* the gas-phase dissociative ionization e⁻ + CF3CF=CH2 → CF3CCH2 + F⁺ + 2 e⁻, parent molecule: 2,3,3,3-tetrafluoropropene: PBE0-D3(BJ)//ωB97X-D3(BJ) minimum energy thermochemically required for the reaction at 0 K 22.61 eV
* gaseous SnMe3(OiPr), name: isopropoxotrimethyltin: ωB97X-D3(BJ) zero-point energy EZP 5.634 eV
* O vacancy near the Al2O3/cation-terminated In0.5Ga0.5As(001) interface, 0.8 Å into the amorphous Al2O3 from interface 2, the lower cation-terminated (001) face of In0.5Ga0.5As against Al2O3, at a site bonded to 1 Al + 1 Ga + 1 In: HSE (remark: one site in one model; includes a wider rearrangement of the stack; this method missed its lab check) effective correlation energy U (negative for negative-U behavior), charge state 0 1.24 eV, effective correlation energy U (negative for negative-U behavior), charge state -1 -0.01 eV
* ferroelectric orthorhombic phase of ZrO2 with 12.5% Ce on cation sites, the dopants in a cluster of adjacent sites, Zr28Ce4O64 supercell, cell shape and volume relaxed to zero stress: r²SCAN+rVV10 density 6.160 g/cm³, effective polar phonon frequency ω_eff 286 cm⁻¹
* amorphous InGaZnO4, Ga atom (bonded to 5 O; to 6 O without the defect; 2.13 Å from the defect) at an O vacancy (charge +2; the missing O was bonded to 2 In and 1 Ga; nearest metals Ga at 2.1 Å, In at 2.5 Å, In at 2.5 Å, Ga at 2.6 Å and Ga at 3.3 Å): r²SCAN (remark: such values missed their lab check; a learned potential made the glass) C_Q (e²qQ/h) of ⁷¹Ga 17.4 MHz, asymmetry ηQ of the quadrupole coupling tensor 0.78
* clean (110) surface of molybdenum, (diisopropylamino)silane adsorbed, 1.12 nm² surface unit cell: rev-vdW-DF2//r²SCAN+rVV10 (remark: this method missed its lab check on desorption) adsorption energy of the intact molecule, negative when bound -2.91 eV
* Ag on W's site in free-standing monolayer 2H-WS2: dielectric-dependent range-separated hybrid r²SCAN (remark: a charge is only barely stable; such values missed their lab check) (-/2-) level relative to the valence band maximum 2.89 eV, (-/2-) level's depth below the conduction band minimum 0.04 eV, vacuum-referenced (-1/-2) charge transition level -3.54 eV
* clean TiN(100) surface, (benzene)(1,3-cyclohexadiene)ruthenium adsorbed on a full inhibitor layer of acetic acid (bound by AcOH → C2H3O2* + ½ H2; 5.6 per nm²), less one molecule per cell,, 1.78 nm² surface unit cell: rev-vdW-DF2//r²SCAN+rVV10 (remark: not checked against measurements; its electronic state is in doubt) adsorption energy of the intact molecule, negative when bound -0.89 eV